* alpha-cristobalite SiO2 (101) surface carrying 4.9 × 10¹⁴ single silanols/cm², band of the Si-O stretch of OH bonded to Hf and Si (mixed with the torsion of OH bonded to Si; 2 modes per cell) at the reacting site before the step Hf-O-H* + HfCl4 → Hf-O-HfCl3* + HCl (earlier: HfCl4 binds at O-H and loses Cl as HCl, then H2O replaces the grafted group's Cl with OH, releasing HCl (three times)), 1.6 nm² cell: rev-vdW-DF2 mean length of the bonds involved in the stretch 1.682 Å